Calculations on a Pd monomer on Cu(110) with transition-state theory on RPBE with r2SCAN+rVV10's prefactor (remark: the same calculation in r2SCAN+rVV10 missed its lab check on barriers) yield a rate per path of hopping in the second easiest direction (25 °C) of 8.2e-11 s⁻¹, a rate per path of hopping in the second easiest direction (100 °C) of 2.8e-06 s⁻¹, a rate per path of hopping in the second easiest direction (250 °C) of 0.40 s⁻¹ and a rate per path of hopping in the second easiest direction (400 °C) of 300 s⁻¹.

Calculations on a Zr monomer on Mo(211) with transition-state theory on PBEsol with r2SCAN+rVV10's prefactor (remark: the same calculation in r2SCAN+rVV10 missed its lab check on barriers) yield a rate per path of hopping in the second easiest direction (25 °C) of 6e-30 s⁻¹, a rate per path of hopping in the second easiest direction (100 °C) of 1.6e-21 s⁻¹, a rate per path of hopping in the second easiest direction (250 °C) of 6.5e-12 s⁻¹ and a rate per path of hopping in the second easiest direction (400 °C) of 1.4e-06 s⁻¹.